DFT results

crystal, case, functional, remark, result
non-crystalline SiOCN with 11 atom % H (represented by Si40O40N18C10H14), "reaction Si-O + HCl → Si-Cl + H-O of one molecule with one Si-O bond, Si–O scission at a site chosen as representative, 1.66 Å bond, target Si bound to 2 O, 1 N and 1 C, leaving-group O shared by 2 Si with a bridging angle of 120°", PBE0-D3(BJ) on r2SCAN+rVV10 geometries, "barely checked against measurements; the glass is a bond-switching model; probably about 0.2 eV too low, to judge by coupled cluster on molecules; the highest of 2 saddles", E(TS) − E(free molecule) − E(empty glass) 2.00 eV; E_a (from the molecule's lowest state next to the bond) 2.12 eV
amorphous Ta2O5 surface bearing 4.7 OH groups per nm², "reaction O-H* + AlCl3 → O-AlCl2* + HCl (first ligand exchange), A = 1.27 nm² per surface cell", HSE06-D3(BJ)//r2SCAN+rVV10, r2SCAN+rVV10 missed its lab check on barriers; a higher saddle may lie on the way; one patch of a glass that a learned potential made, ΔE‡ measured from the infinitely separated reactants -1.86 eV; reverse reaction barrier measured from an intermediate 0.59 eV
InN(000-1) surface with hydrogen adatoms, "reaction SiH2(g) + H* → SiH3* (insertion in a surface bond) at a surface N atom, H adatoms at 0.75 per surface atom, 1.30 nm² cell", rev-vdW-DF2//r2SCAN+rVV10, not checked against measurements; a higher saddle may lie on the way; a lower path may exist; a structure isn't fully relaxed, ΔE‡ measured from the infinitely separated reactants 0.00 eV
amorphous SiBCN with 8% H (modelled as Si28B24N54C8H10), "reaction Si-N + CH3OH → Si-OCH3 + H-N of one molecule with one Si-N bond, lowest found in a search over such bonds", r2SCAN+rVV10, "barely checked against measurements; the glass is a bond-switching model; this glass's gap and easiest reactions may be those of defects; probably about 0.2 eV too low, to judge by coupled cluster on molecules", E(TS) − E(free molecule) − E(empty glass) -0.65 eV
"(2×1) Ge(100) with H on every dimer atom, one each", "etch step (*Ge)2(*GeH)GeCl + Cl(g) → (*Ge)2GeCl2 + *GeH• (Cl• breaking the Ge-Ge dimer bond), surface area of 1.28 nm² per cell", r2SCAN+rVV10, this method missed its lab check on barriers; a barrierless path may exist; a lower path may exist; its electronic state is in doubt; semilocal DFT tends to lower or remove radicals' barriers; the etchant has already bound at the start; the saddle may be that of another motion; without the halogen atom's spin-orbit coupling, "relative energy of the transition state, with the separated reactants as zero -1.46 eV"
(2×1) Si(100) with one hydrogen atom chemisorbed on each atom of the surface dimers, "etch step (*Si)2(*SiH)Si• + Cl2(g) → (*Si)2(*SiH)SiCl + Cl(g) (the dangling bond taking Cl from Cl2), simulation cell of 1.18 nm²", HSE06-D3(BJ)//r2SCAN+rVV10, this method missed its lab check on barriers; its electronic state is in doubt; semilocal DFT tends to lower or remove radicals' barriers; without the halogen atom's spin-orbit coupling, transition-state energy minus the sum of the isolated reactant energies -0.08 eV
amorphous GeS2 network, "reaction S-S + H2O → S-OH + H-S of one molecule with one S-S bond, at a representative 2.02 Å bond whose attacked S binds 1 S and 1 Ge and whose leaving S binds 1 S and 1 Ge at 105° to the bond", r2SCAN+rVV10, "barely checked against measurements; a learned potential made the glass; probably about 0.2 eV too low, to judge by coupled cluster on molecules; the highest of 2 saddles", E(TS) − E(free molecule) − E(empty glass) 2.36 eV; E_a (from the molecule's lowest state next to the bond) 2.73 eV
amorphous MgSiO3 network, "reaction Si-O + H2 → Si-H + H-O of one molecule with one Si-O bond, for cleavage of one typical Si–O bond of length 1.73 Å, Si center bound to 4 O, departing O bound to 2 Si and 1 Mg, angles at O of 94° and 158° to the bond", PBE0-D3(BJ) on r2SCAN+rVV10 geometries, "barely checked against measurements; a learned potential made the glass; other bonds change too; probably about 0.2 eV too low, to judge by coupled cluster on molecules; the search is unsure in glasses with a metal; a higher saddle may lie on the way", E(TS) − E(free molecule) − E(empty glass) 2.48 eV; E_a (from the molecule's lowest state next to the bond) 1.54 eV
amorphous InGaZnO4 network, "reaction Ga-O + NH3 → Ga-NH2 + H-O of one molecule with one Ga-O bond, search over bonds of this kind, lowest result", rev-vdW-DF2 on r2SCAN+rVV10 geometries, "barely checked against measurements; a learned potential made the glass; probably about 0.2 eV too low, to judge by coupled cluster on molecules; the search is unsure in glasses with a metal", E(TS) − E(free molecule) − E(empty glass) 0.42 eV
amorphous GeSe2 network, "reaction Ge-Se + H2S → Ge-SH + H-Se of one molecule with one Ge-Se bond, at a typical Ge–Se–Ge linkage of 80°, breaking bond 2.39 Å, target Ge bonded to 4 Se, leaving Se to 2 Ge", r2SCAN+rVV10, "barely checked against measurements; a learned potential made the glass; probably about 0.2 eV too low, to judge by coupled cluster on molecules", E(TS) − E(free molecule) − E(empty glass) 1.17 eV; E_a (from the molecule's lowest state next to the bond) 0.78 eV
Si0.5Ge0.5(100)-(2×1) slab with every dimer atom bonded to a single Cl, "etch step Cl(g) → Cl (on the site's own Si), with the surface's Ge-Si parted (the first reaction of Cl• near the Si-Si back bond of (*Ge)(*Si)SiCl2; once the site has reacted with 1 Cl2), surface area of 1.22 nm² per cell", rev-vdW-DF2//r2SCAN+rVV10, r2SCAN+rVV10 missed its lab check on barriers; another bond may react more easily; includes the strain of a crowded layer; one random arrangement of the alloy; semilocal DFT tends to lower or remove radicals' barriers; the etchant has already bound at the start; the saddle may be that of another motion; without the halogen atom's spin-orbit coupling, "relative energy of the transition state, with the separated reactants as zero -1.16 eV"
a-Si:H with 10 at.% H (H12Si108 model), "reaction Si-H + HCl → Si-Cl + H2 of one molecule with one Si-H bond, one 1.5 Å Si–H bond chosen for a low-energy product, attacked Si bonded to 1 H and 3 Si, leaving H bonded to 1 Si", PBE0-D3(BJ) on r2SCAN+rVV10 geometries, "barely checked against measurements; a learned potential made the glass; some cells of the glass have a lower form; probably about 0.2 eV too low, to judge by coupled cluster on molecules", E(TS) − E(free molecule) − E(empty glass) 1.01 eV